First-principles data

At the r2SCAN on r2SCAN+rVV10 geometries level, an I atom (bonded to Zn of the surface; accepting an H bond from O) of reacted SiH2I2 (split into SiH2 (on O), I (on Zn) and I (on In)) on amorphous InGaZnO4 surface with OH at an areal density of 6.9 nm⁻² (adsorption density 0.86 nm⁻²) (remark: one small patch, and a learned potential made the glass; the surface is metastable, as it has a lower form; other products may be lower) shows a ground-state Bader charge of I of -0.51 e, a Bader charge of I with the core hole (hole charge included) of 0.17 e and a Bader electrons gained by the adsorbate upon core-hole creation (overestimates the charge transfer) of 0.30.

According to HSE06, C on O's site next to C on Si's site in alpha-quartz SiO2 in P3221 (charge +1, spin 1/2, about C1 symmetry, nucleus: C with 1 O at 1.33 Å, 1 C at 1.45 Å and 1 Si at 1.93 Å, part of the defect and with the most spin) has a principal ¹³C hyperfine coupling constant of smallest magnitude of 22.6 MHz, an intermediate-magnitude principal value of the ¹³C hyperfine tensor of 24.1 MHz, a ¹³C hyperfine principal value A_zz (largest in magnitude) of 201 MHz and a core contribution to A_iso(¹³C) of -68.1 MHz.

At the rev-vdW-DF2//r2SCAN+rVV10 level, the reaction [C3H7O]* + Hf(NMe2)4 → NMe2* + [C3H7O]Hf(NMe2)3 (Hf(NMe2)4 = tetrakis(dimethylamido)hafnium) at a full inhibitor layer of isopropanol (bound by iPrOH → C3H7O* + ½ H2; 3.8 per nm²) on bare Ru(0001) surface (1.57 nm² surface unit cell) (remark: not checked against measurements; the separated products may be too high) shows an overall energy change of reaction from isolated reactants to isolated products of -0.35 eV.

According to r2SCAN+rVV10, PH3 on an amorphous HfO2 film surface with [OH] = 6.7 nm⁻² (non-dissociative adsorption, θ = 0.84 nm⁻²) (remark: not checked against measurements; one small patch, and a learned potential made the glass) has an adsorbate binding energy E_b (more negative = stronger binding) of -0.59 eV.

At the r2SCAN+rVV10 level, the band of the bend of OH bonded to two Al and Hf (mixed with the bend of OH bonded to two Al; the highest in wavenumber of 3 such; one mode per cell) at the reacting site after the step O-H* + Hf(OMe)4 → O-Hf(OMe)3* + MeOH on (0001)-oriented α-Al2O3 with a hydroxylated surface (15.3 bridging OH sites/nm²) (1.4 nm² supercell) (remark: the product may have lower forms) shows a contribution of the assigned motion to the band of 69 %.

At the r2SCAN level, Rh on Cu's site in Cu in Fm-3m (remark: the same calculation in PBEsol missed its lab check) shows an isotropic elastic dipole (positive for lattice expansion) of 3.1 eV.